Computed values

Q: What does r2SCAN+rVV10 give for SrIBr (P-62m)?
A: The volume is 33.0 Å³/atom.